compound & symmetry & method & calculated energy gap [eV] \\
\hline
cadmium mercury telluride CdHgTe$_{2}$ & Pnma & HSE12s & 1.05 \\